Computed values

At the r²SCAN+rVV10 level, NaInBr$_4$ (space group #19) shows a ΔH$_f$ of -1.24 eV/atom. At the r²SCAN+rVV10 level, TlEuI$_3$ (space group #63) shows a 6s orbital population per Tl atom (occupied states) of 2.0, a centroid of the occupied Tl 6s PDOS (E$_{VBM}$ = 0) of -6.16 eV, a 6p orbital population per Tl atom (occupied states) of 0.9, a 5d orbital population per Eu atom (occupied states) of 1.3, a 4f orbital population per Eu atom (occupied states) of 7.0 and a centroid of the occupied Eu 4f PDOS (E$_{VBM}$ = 0) of -0.08 eV.